Calculated properties

Calculations on WMo5 (C2/m) with r²SCAN yield a field gradient Vzz (W) of 1.00 ×10²¹ V/m² and a field gradient's asymmetry (W) of 0.44.